DFT results

crystal & case & functional & shortest interfacial C-Cu bond, adsorbate C to substrate Cu [Å] \\
\hline
CNMe adsorbed on bare Cu(111) & coverage 1.14 per nm², intact & rev-vdW-DF2 & 1.97 \\